YHfTiIr2 (I-4m2) was studied in DFT (r2SCAN), where its ρλ along the worst axis equals 16.7 ×10⁻¹⁶ Ω m².
Within DFT (r2SCAN), Hf1 Rh3 Sc2 (P4/mmm, No. 123) is found to have a mean ε2 over 800–2500 nm (interband only, no Drude term) of 23.